Computed values

| Formula | Space group | System | Functional | Remark | Length of the most stretched Ag–Ag bond at 22.5% tensile strain [Å] | Length of the most stretched Ag–Ag bond at 23.8% tensile strain [Å] | Length of the most stretched Ag–Ag bond at 25% tensile strain [Å] |
|---|---|---|---|---|---|---|---|
| Ag | Fm-3m, no. 225 | in tension along [111], other stresses relaxed | r²SCAN | past the first instability in r2SCAN | 3.325 | 3.350 | 3.376 |